Simulation summary

RPBE gives Ru substituting for Ir at the Σ5 (310)[001] symmetric tilt grain boundary in CsCl-type IrAl (one solute atom per 0.85 nm²) (remark: not checked against measurements) a min E<sub>seg</sub> vs. substitutional solute in bulk IrAl (E<sub>seg</sub> < 0: segregation favored) of 0.28 eV.